{"formula": "monolayer AlGaS2Se in the α-In2Se3 structure (bottom to top: S-Al-Se-Ga-S)", "case": "reversed state with the fourfold cation uppermost, in-plane lattice held at the polar value, polar state having the fourfold cation beneath", "xc": "r2SCAN meta-GGA", "remark": "not checked against measurements", "theoretical band gap Eg [eV]": 1.67}
{"formula": "diamond-cubic germanium", "sg": "Fd-3m", "case": "complex of an indium substitutional and an indium substitutional, 0 charge state, lattice parameters fixed at experimental values", "xc": "r2SCAN meta-GGA", "remark": "such values missed their lab check; one k-point can split like atoms by about 0.3 eV", "initial-state Ge 2p core-level binding energy shift relative to the pristine crystal, averaged over 2 atoms at 3.2 Å from the defect center (lower value of 2 inequivalent site types at that distance) [eV]": -0.36, "mean Ge 2p BE shift vs. defect-free bulk in the initial-state approximation (4 atoms 3.2 Å from the defect centre, higher-valued of 2 groups at this distance) [eV]": -0.29, "Ge 2p binding-energy shift from the defect-free crystal in the initial-state approximation (average of 2 atoms 4.3 Å from the defect center) [eV]": -0.08, "Ge 2p binding-energy shift from the defect-free crystal in the initial-state approximation (average of 4 atoms 5.0 Å from the defect center) [eV]": 0.07, "Ge 2p binding-energy shift from the defect-free crystal in the initial-state approximation (average of 2 atoms 5.1 Å from the defect center) [eV]": 0.00}
{"formula": "Pca2₁ Hf0.5Zr0.5O2 with 6.25% Mg on cation sites, compensated by vacancies on 3.12% of O sites", "case": "+2% biaxially strained (001) film, disorder represented by a single Hf15Zr15Mg2O62 SQS, concerted polarization flip, polar and spacer layers exchanging roles", "xc": "r2SCAN+rVV10", "remark": "not checked against measurements", "polarization switching barrier [meV per formula unit]": 34.5, "ΔE between final and initial polarization states, E_final − E_initial, with dopants kept on their original sites [meV per formula unit]": 26.1, "Ps along c (ΔP/2) [μC/cm²]": 40.2}
{"formula": "hexagonal gallium nitride", "case": "complex of a germanium atom occupying a gallium lattice site and a nitrogen self-interstitial, charge +1, spin 1/2, about C1 symmetry, nucleus: Ge with 4 N at 1.80 to 1.88 Å, part of the defect, 2.66 Å from the atom with the most spin", "xc": "HSE06 hybrid DFT", "remark": "the isotropic part lacks core polarization", "principal HFCC A(⁷³Ge), smallest in magnitude [MHz]": -19.0, "⁷³Ge hyperfine principal value A2 (ordered by magnitude) [MHz]": -19.6, "largest-magnitude principal value of the ⁷³Ge hyperfine tensor [MHz]": -27.3}